Simulation summary

As measured, NaAlSiO4 (carnegieite) has a size of the birefringence of 0.004 (single crystal, at 589 nm). As measured, NaAlSiO4 (nephelite, P63) has a refractive index of 1.537 (at 589 nm, single value). We ran r2SCAN, of the electrons alone, at long wavelengths on NaAlSiO4 (Pca21) and found that its refractive index anisotropy (Δn) is 0.003 and its real part of the refractive index is 1.528.
When monoclinic Zr(CN₂)₂ (C2/m) is calculated with r2SCAN+rVV10, the ρ_calc is 3.19 g cm⁻³, the decomposition energy ΔE_d (compound minus competing phases) is 143 meV per atom and the cohesive energy E_c is 6.33 eV per atom.